DFT results

formula & symmetry & system & method & result \\
\hline
NiAl31O48 & P1 & - & DFT-r2SCAN & shear modulus 133 GPa; Young's modulus 340 GPa \\
NbW & Cmmm & (001)-oriented surface & the study of adsorption in HSE06 (starting from r2SCAN's structures) & adsorption energy of CO by HSE06 -2.37 eV \\
SrVO3Cl & Pnma & - & DFT-HSE06 & formation energy -2.67 eV per atom \\
Sn2Te2Se & R-3m & neutral Se vacancy, Se-rich & r2SCAN+rVV10 & formation energy 1.16 eV \\